crystal & symmetry & case & functional & result \\
\hline
MoRuSi & No. 187 & cell parameters taken from MoRuGe & PBEsol & elastic tensor component C$_{13}$ 78.94 GPa; elastic tensor component C$_{33}$ 454.8 GPa; elastic tensor component C$_{44}$ 69.07 GPa; Hill-averaged Poisson ratio 0.329; longitudinal wave velocity of the polycrystalline aggregate 6.238 km s⁻¹; aggregate shear-wave velocity V$_S$ 3.152 km s⁻¹ \\
AgAlGeS$_4$ & No. 82 & uniaxially strained by +1% along [001] & PBEsol & mean atomic volume 21.9 Å^3/atom \\